Task: estimate the GGA-PBEsol result for a 2D sheet of BiZnCu.
Answer: electron work function 3.98 eV

Task: estimate the DFT-LDA result for rhombohedral Ni₂CoSr in R3̄m.
Answer: magnetization M 0.47 μB/atom